We ran DFT (r2SCAN) on NiTiSi [C2/m] and found that its average distance from the Ti site to its 16 nearest neighbors is 2.882 angstrom.

When Ti2CrMn2Fe [C2/m] is calculated with DFT (r2SCAN) (remark: doubtful), the average distance from the Ti site to its 16 nearest neighbors is 2.881 angstrom.